{"formula": "diamond cubic Si", "sg": "Fd-3m", "case": "Mo substitutional, q = -1, S = 1/2, n_def = 1 × 10²⁰ cm⁻³, no scattering by free electrons or holes", "xc": "r²SCAN + T-matrix and Boltzmann transport", "remark": "this method missed its lab check on dopants that give free carriers; leaves out scattering by the defect's spin or reorientation; sensitive to a small gap between the defect's levels", "mean phonon-defect scattering rate τ⁻¹ at 1 THz from the mass perturbation V_M alone [ns⁻¹]": 0.17, "mean phonon-defect scattering rate τ⁻¹ at 1.5 THz from the mass perturbation V_M alone [ns⁻¹]": 1.1, "mean phonon-defect scattering rate τ⁻¹ at 2 THz from the mass perturbation V_M alone [ns⁻¹]": 5.4, "mean phonon-defect scattering rate τ⁻¹ at 3 THz from the mass perturbation V_M alone [ns⁻¹]": 150, "mean phonon-defect scattering rate τ⁻¹ at 4 THz from the mass perturbation V_M alone [ns⁻¹]": 94, "mean phonon-defect scattering rate τ⁻¹ at 6 THz from the mass perturbation V_M alone [ns⁻¹]": 52}
{"formula": "wurtzite GaN", "sg": "P63mc", "case": "B on Ga's site next to Sc on Ga's site, charge 0, Cs symmetry, local vibrational mode: the highest of 6", "xc": "r2SCAN", "harmonic wavenumber [cm⁻¹]": 789, "harmonic LVM frequency for ¹⁰B instead of ¹¹B at the defect B site [cm⁻¹]": 809}